| Crystal | Symmetry | System | Theory | Remark | Result |
|---|---|---|---|---|---|
| AgCrSeTe | R3m | - | vdW-DF-cx | - | DOS within ~0.2 eV of E_F 0.429 states/eV per atom; average electron speed at the Fermi level 3.735 10⁵ m/s; near-E_F spin polarization 97.12 %; maximum local spin moment 3.179 μ_B |
| ScVSi₄ | - | (110)-cut slab, slab thickness of about 8 Å, indexed in the ordered cell, Sc atoms nearest the surface replaced with Mg | LDA | doubtful: the cells may differ in a second way, such as a distortion that only some of them made, so their differences needn't come from the stated change | DOS within ~0.2 eV of E_F 0.622 states/eV per atom |
| ordered W₀.₇₅Mo₀.₂₅ (010) | Cmmm | film thickness 4.5 Å | LDA | - | DOS within ~0.2 eV of E_F 1.001 states/eV per atom |
| HfPtSe2Te2 | Pm | sheet, 2 layers | PBE+D3(BJ) | - | DOS within ~0.2 eV of E_F 0.241 states/eV per atom |
| ThSi2-type BaGe2 | I41/amd | - | r2SCAN | - | DOS within ~0.2 eV of E_F 0.360 states/eV per atom |
| rutile-type WO₂ (100) | - | film thickness 10.0 Å | PBE | - | DOS within ~0.2 eV of E_F 0.350 states/eV per atom |
| orthorhombic IrSi (100) | - | film thickness 16.7 Å | PW91 | - | DOS within ~0.2 eV of E_F 0.542 states/eV per atom |
| D03 Fe3Ga | Fm-3m | (110) surface, 6.0 Å film | PBEsol | - | DOS within ~0.2 eV of E_F 0.931 states/eV per atom; near-E_F spin polarization -46.64 %; maximum local spin moment 2.425 μ_B |
| CuO (101) | P4₂/mmc | film thickness 10.3 Å | PBEsol+D3(BJ) | - | DOS within ~0.2 eV of E_F 0.611 states/eV per atom |
| NbMo₅ (010) | Cmmm | film thickness 4.5 Å | PBEsol | - | DOS within ~0.2 eV of E_F 1.040 states/eV per atom |
| CoRu (112̄0) | R3̄m | film thickness 7.7 Å | PBEsol | - | DOS within ~0.2 eV of E_F 1.503 states/eV per atom; near-E_F spin polarization -6.59 %; maximum local spin moment 1.455 μ_B |
| NiSi | - | (001)-cut slab, ≈11 Å thick, Si → Ge substitution at the outermost Si sites | LDA | - | DOS within ~0.2 eV of E_F 0.407 states/eV per atom |
| TiPdGe (101̄0) | P6̄2m | film thickness 18.9 Å | PBEsol | - | DOS within ~0.2 eV of E_F 0.513 states/eV per atom |
| BaMg₂Pb₂ | P4/nmm | - | PBEsol | doubtful | DOS within ~0.2 eV of E_F 0.235 states/eV per atom |
| In₂Bi (112̄0) | P6̄m2 | film thickness 13.6 Å | PBE | - | DOS within ~0.2 eV of E_F 0.513 states/eV per atom |
| TaSiC₂ | R3m | - | PBEsol | - | DOS within ~0.2 eV of E_F 0.388 states/eV per atom; average electron speed at the Fermi level 3.681 10⁵ m/s |